DD-RSH-CAM predicts that an interstitial As atom in zincblende zinc selenide (remark: a lower state may be missing; a further charge may be stable; this method missed its lab check) has a lowest charge state that is stable of -1 e.

ωB97M-V/SMD//B3LYP-D4 gives the aqueous reaction of OH⁻ and N(CH3)4⁺ with Si(OH)3-NH2 (a model cluster for Si3N4) that breaks the Si–N bond (1 M pre-complexed etchant, +3 explicit H2O, associative route) (remark: this method missed its lab check) an electronic energy of INT3 (adduct) relative to the separated reactants of -84.8 kJ mol⁻¹, an electronic energy ΔE of transition state 4 (Si–N bond rupture) referenced to the free reactants of -77.1 kJ mol⁻¹ and an electronic energy of the post-reaction complex with respect to the separated reactants of -124.6 kJ mol⁻¹.

r2SCAN meta-GGA gives an O atom (bonded to 2 In and 1 Zn; to 2 In, 1 Ga and 1 Zn without the defect; 1.69 Å from the defect) at an O vacancy (charge +2; the missing O was bonded to 2 In and 2 Zn; nearest metals Zn at 1.9 Å, In at 2.2 Å, In at 2.3 Å, Zn at 2.5 Å and In at 3.6 Å) in a-InGaZnO (In:Ga:Zn = 3:1:2) (remark: not checked against measurements; a learned potential made the glass; without the cell's charged background, about 0.2 eV higher per unit of positive charge; with the core hole its sign may differ) an initial-state ΔBE(O 1s) vs. the O mean in the defect-free film of 0.02 eV and an initial-state ΔBE(O 1s) vs. the same atom without the defect of 0.47 eV.

PBEsol (partly with r2SCAN force constants) + T-matrix and Boltzmann transport gives P-site F in zincblende gallium phosphide (1×10²⁰ cm⁻³ defects in the +2 charge state, F displaced from the lattice site on relaxation, without phonon–carrier scattering) (remark: the same calculation in r2SCAN missed its lab check on dopants that give free carriers; the defect's scattering is probably a little low) a mean phonon relaxation rate due to defect scattering at 0.5 THz of 0.098 ns⁻¹, a mean phonon relaxation rate due to defect scattering at 1 THz of 2.1 ns⁻¹, a mean phonon relaxation rate due to defect scattering at 1.5 THz of 21 ns⁻¹, a mean phonon relaxation rate due to defect scattering at 2 THz of 97 ns⁻¹ and a mean phonon relaxation rate due to defect scattering at 3 THz of 72 ns⁻¹.

HSE06 hybrid DFT predicts that the complex formed by Zn-site Cu and O-site N in wurtzite zinc oxide (charge +2, spin 1, about Cs symmetry, nucleus: Zn with 4 O at 1.92 to 2.11 Å, 2.72 Å from the atom with the most spin, mean of 2 alike) (remark: the isotropic part lacks core polarization) has a ⁶⁷Zn Fermi contact parameter a of 2.39 MHz and a Zn-67 anisotropic HFCC A_dip (A∥ = A_iso + 2A_dip) of 0.63 MHz.

HSE06 on r2SCAN+rVV10 geometries predicts that Cr-doped layered hexagonal AlN (50% of cation sites, layers held flat) (fully relaxed, single Al24Cr24N48 SQS) (remark: this method missed its lab check; a structure has almost no gap, so the k-mesh may be too coarse) has a computed VBM–CBM gap (counting any defect levels) of 1.03 eV.

rev-vdW-DF2 predicts that an ordered monolayer of the alcohol C18H38O (R-OH → RO* + H*, R = octadecyl, H* on a surface anion) on pristine α-Al2O3(0001) (coverage 2.56 molecules nm⁻², 1 per surface cell) has a tail gauche bond count of 0 per cell, an average number of bonds anchoring the adsorbate to the surface of 1 per molecule and an O–Al adsorption bond length (O of the molecule, Al of the surface) of 1.74 Å.

a collision-limit estimate on r2SCAN-D4//PBE0-D3(BJ) gives the gas-phase reaction B(NMe2)(OiPr)2 → B(NMe2)(OiPr) + OiPr (remark: not checked against measurements) a log10 k_∞ (s⁻¹), upper bound, 200 °C of -34.0, a log10 k_∞ (s⁻¹), upper bound, 300 °C of -24.4 and a log10 k_∞ (s⁻¹), upper bound, 400 °C of -17.6.